First-principles data

| formula | space group | case | functional | result |
|---|---|---|---|---|
| SiC₇ | P4̄3m | (001) in-plane biaxial strain of +2.4% | PET-OMat-S (machine-learned potential) | E_strained − E_unstrained 18.11 meV per atom; average in-plane stress (σxx + σyy)/2 (tensile > 0) 16.98 GPa |
| Ni4SiGe3 | Pm | +1.6% biaxial strain in the (010) plane | PBE | volume 13 A^3/atom |